DFT results

- low-density non-crystalline InGaZnO₄ (mass density 5.53 g/cm³), O atom (neighbours Ga at 1.84 Å (which has 3 O), Zn at 1.94 Å (4 O), Zn at 1.95 Å (4 O), Zn at 2.36 Å (5 O); 3.33 Å from the defect) at an O vacancy (charge 0; the missing O was bonded to 2 Ga and 3 Zn; nearest metals Zn at 1.7 Å, Ga at 1.7 Å, Ga at 2.3 Å, Zn at 2.4 Å and Zn at 2.5 Å): r²SCAN (remark: not checked against measurements; a learned potential made the glass; with the core hole its sign may differ) initial-state O 1s binding-energy shift (relative to its element's mean in the defect-free film) -0.30 eV, initial-state O 1s binding-energy shift (relative to the same atom without the defect) -1.10 eV